crystal  case  functional  remark  Bader charge of O (ground state) [e]  Bader charge of O (with the core hole, counting its charge) [e]
α-cristobalite SiO2(101) with 4.9 Q³ silanols/nm²  surface O atom (bonded to Si, and to Zr of the adsorbate; 0.3 Å below the adsorbate-free surface's top heavy atom) beside the adsorbed product of the step O-Zr(C5H5)(NMe2)2* + H → O-Zr(C5H5)(NMe2)* + HNMe2 (earlier: ZrCp(NMe2)3 binds at O-H and loses NMe2 as HNMe2), coverage 0.61 per nm²  r²SCAN on r²SCAN+rVV10 geometries  the product may have lower forms  -1.50  -0.85